Crystal; Space group; Functional; Remark; net spin moment [Bohr magnetons per atom]
tetragonal Fe2Ti3H2; No. 139; DFT (r2SCAN); the magnetic order is undecided; 0.00